{"formula": "gaseous IrBr(CO)2⁻", "case": "doublet, anion of: bromodicarbonyliridium", "xc": "ωB97X-D3(BJ)", "zero-point energy [eV]": 0.450, "lowest harmonic wavenumber [cm-1]": 24, "highest harmonic wavenumber [cm-1]": 2018}
{"formula": "gaseous RuMeCl2⁺", "case": "triplet, cation of: dichloro(methyl)ruthenium", "xc": "ωB97X-D3(BJ)", "remark": "a ground state's spin is unsure", "zero-point energy [eV]": 1.048, "lowest harmonic wavenumber [cm-1]": 96, "highest harmonic wavenumber [cm-1]": 3215}
{"formula": "gaseous SeH(tBu)", "case": "name: (tert-butyl)hydridoselenium", "xc": "ωB97X-D3(BJ)", "zero-point energy [eV]": 3.548}
{"formula": "gaseous HfCp2(NH2)2", "case": "name: diamidobis(cyclopentadienyl)hafnium", "xc": "ωB97X-D3(BJ)", "zero-point energy [eV]": 6.014}
{"formula": "gaseous AgCl(CNMe)⁺", "case": "doublet, cation of: chloro(methyl isocyanide)silver", "xc": "ωB97X-D3(BJ)", "zero-point energy [eV]": 1.313, "lowest harmonic wavenumber [cm-1]": 18, "highest harmonic wavenumber [cm-1]": 3198}
{"formula": "gaseous iPrCp", "case": "name: isopropylcyclopentadienyl radical", "xc": "ωB97X-D3(BJ)", "zero-point energy [eV]": 4.501}
{"formula": "gaseous BH3⁺", "case": "doublet, cation of: borane", "xc": "ωB97X-D3(BJ)", "zero-point energy [eV]": 0.586}
{"formula": "gaseous As(CF3)2", "case": "name: bis(trifluoromethyl)arsenic", "xc": "ωB97X-D3(BJ)", "zero-point energy [eV]": 0.769}
{"formula": "gaseous RuCpEt(CO)⁺", "case": "doublet, cation of: carbonyl(cyclopentadienyl)(ethyl)ruthenium", "xc": "ωB97X-D3(BJ)", "zero-point energy [eV]": 4.361}
{"formula": "gaseous ZrOI", "case": "name: iodooxozirconium", "xc": "ωB97X-D3(BJ)", "zero-point energy [eV]": 0.086}
{"formula": "gaseous GeH2(tBu)⁻", "case": "singlet, anion of: (tert-butyl)dihydridogermanium", "xc": "ωB97X-D3(BJ)", "zero-point energy [eV]": 3.644}
{"formula": "gaseous ZnHEt⁺", "case": "doublet, cation of: ethylhydridozinc", "xc": "ωB97X-D3(BJ)", "zero-point energy [eV]": 1.846}
{"formula": "gaseous MoOFCl⁺", "case": "doublet, cation of: chlorofluorooxomolybdenum", "xc": "ωB97X-D3(BJ)", "zero-point energy [eV]": 0.190}
{"formula": "gaseous ZnCl(OtBu)", "case": "name: (tert-butoxo)chlorozinc", "xc": "ωB97X-D3(BJ)", "zero-point energy [eV]": 3.462}
{"formula": "gaseous SbS", "case": "name: antimony monosulfide", "xc": "ωB97X-D3(BJ)", "zero-point energy [eV]": 0.034, "harmonic wavenumber [cm-1]": 544}
{"formula": "gaseous AlH2(CF3)⁻", "case": "doublet, anion of: dihydrido(trifluoromethyl)aluminium", "xc": "ωB97X-D3(BJ)", "zero-point energy [eV]": 0.683, "lowest harmonic wavenumber [cm-1]": 123, "highest harmonic wavenumber [cm-1]": 1751}
{"formula": "gaseous ZrCl(NMe2)2⁻", "case": "singlet, anion of: chlorobis(dimethylamido)zirconium", "xc": "ωB97X-D3(BJ)", "zero-point energy [eV]": 4.431}
{"formula": "gaseous SiHFBr2", "case": "name: dibromofluorosilane", "xc": "ωB97X-D3(BJ)", "zero-point energy [eV]": 0.397, "lowest harmonic wavenumber [cm-1]": 120, "highest harmonic wavenumber [cm-1]": 2339}
{"formula": "gaseous GaMe2(SiCl3)", "case": "name: dimethyl(trichlorosilyl)gallium", "xc": "ωB97X-D3(BJ)", "zero-point energy [eV]": 2.119}
{"formula": "gaseous IrO2⁺", "case": "singlet, cation of: iridium dioxide", "xc": "ωB97X-D3(BJ)", "zero-point energy [eV]": 0.146}
{"formula": "gaseous CHFBr2", "case": "name: dibromofluoromethane", "xc": "ωB97X-D3(BJ)", "zero-point energy [eV]": 0.565, "lowest harmonic wavenumber [cm-1]": 175, "highest harmonic wavenumber [cm-1]": 3188}
{"formula": "gaseous Al(iPr)Cl⁺", "case": "singlet, cation of: chloro(isopropyl)aluminium", "xc": "ωB97X-D3(BJ)", "zero-point energy [eV]": 2.604}
{"formula": "gaseous MnCl⁺", "case": "sextet, cation of: manganese monochloride", "xc": "ωB97X-D3(BJ)", "zero-point energy [eV]": 0.030, "harmonic wavenumber [cm-1]": 488}
{"formula": "gaseous GeCl(NH2)2⁻", "case": "singlet, anion of: diamidochlorogermanium", "xc": "ωB97X-D3(BJ)", "zero-point energy [eV]": 1.408, "lowest harmonic wavenumber [cm-1]": 123, "highest harmonic wavenumber [cm-1]": 3597}